DFT results

cubic BiIn₄Sb₃ in P4̄3m, no. 215 ([001] axis strained by +2.4%, remaining dimensions unchanged) was studied in optB88-vdW, where its strain-induced change in total energy equals 3.005 meV atom⁻¹ and its tension-positive uniaxial stress equals 1.084 GPa.